Simulation summary

Zr2WRh [P4/mmm]; PBEsol; lowest ω_opt(Γ) (< 0 if imaginary) 118.1 cm⁻¹; ab-plane electron-phonon resistivity at 300 K 17.80 μΩ·cm; c-axis resistivity due to electron-phonon scattering at 300 K 22.46 μΩ·cm; electron-phonon mass enhancement parameter λ 0.395; electronic mean free path at T = 300 K 7.328 nm
tetragonal ZnCdSi2As4 [I-4], ε_biax = +2% in the (100) plane, all other strains zero; r2SCAN; lowest ω_opt(Γ) (< 0 if imaginary) 65.99 cm⁻¹
cinnabar-type CdTe, ε_[1-100] = +0.5%, uniaxial; PBEsol; lowest ω_opt(Γ) (< 0 if imaginary) 15.39 cm⁻¹
monoclinic Ga2Se2S [Cm], -3% isotropic strain within the (100) plane; PET-OMAD-S+D3(BJ) (machine-learned potential); lowest ω_opt(Γ) (< 0 if imaginary) 42.65 cm⁻¹